First-principles data

Formula, Symmetry, Theory, Remark, Maximum zone-center phonon frequency (no LO-TO splitting) [cm^-1]
Ge₅Sn₃C₆, No. 8, r2SCAN, without LO-TO splitting, 1323
MgZr3, I4/mmm, EAM (force field), without LO-TO splitting, 300
Cs2CaCd2S4, C2/m, PET-MAD-S 1.6 (machine-learned potential), without LO-TO splitting, 293
Cd₂Zn₂SeS₃, No. 5, LDA, without LO-TO splitting, 327